Simulation summary

Within HSE06, CuMg2InSe4(001) (space group Cm, monoclinic) (outermost layer Cu, subsurface Se, from the bulk band edges) is found to have an ionisation energy of 5.0 eV. Within HSE06, the (010) surface of BaSn2O3 (space group C2/c) (ending in Ba over O, from the bulk band edges) is found to have an ionisation energy of 2.1 eV. The (11-1) surface of Cu2CdSnTe3S (space group Cm) (ending in Te over Sn, from the bulk band edges) was studied in HSE06, where its ionisation energy equals 5.1 eV. The (001) surface of molybdenum(IV) telluride (MoTe2) (space group Cmce, orthorhombic) (outermost layer Te, subsurface Mo, pattern: 1 of 2 that end so, from the bulk band edges) was studied in r2SCAN+rVV10, where its ionisation energy equals 5.0 eV. Experimentally, MoTe2 (P63/mmc) has an ionisation energy of 4.9 eV ((0001) face, photoemission). Within HSE06, the (001) surface of C9H11Cd2NO13 (space group P-1) (ending in H over 2 H (out of H2O), half a plane of H, O (out of H2O), O, HO and Cd, from the bulk band edges) is found to have an ionisation energy of 7.5 eV. Within r²SCAN, KCuNpS3(001) (space group Cmcm, orthorhombic) (outermost layer KCuS, subsurface S, from the bulk band edges) is found to have an ionisation energy of 4.5 eV. Within r2SCAN+U, the (001) surface of IrV3O9 (space group C2/c) (ending in half a plane of IrO over O, from the bulk band edges) is found to have an ionisation energy of 6.6 eV. The (11-20) surface of octalithium silicate (Li8SiO6) (space group P63cm, hexagonal) (outermost layer O, subsurface 3 Li (out of Li3O) and Li2O2, from the bulk band edges) was studied in HSE06, where its ionisation energy equals 6.1 eV. Within r²SCAN, Sr4CaO5(110) (space group I4/m, tetragonal) (outermost layer SrO, subsurface SrO, from the bulk band edges) is found to have an ionisation energy of 4.0 eV. The (001) surface of Sr2InTaO6 (space group C2/m) (ending in half a plane of In over O, from the bulk band edges) was studied in HSE06, where its ionisation energy equals 5.4 eV. The (010) surface of Cd4Te3Se (space group Pmm2) (ending in CdSe over CdTe, from the bulk band edges) was studied in HSE06, where its ionisation energy equals 5.8 eV. K2Ni(SO4)2·6H2O(10-2) (space group P21/c, monoclinic) (outermost layer a half layer of H, subsurface a half layer of H and H, from the bulk band edges) was studied in HSE06, where its ionisation energy equals 7.2 eV.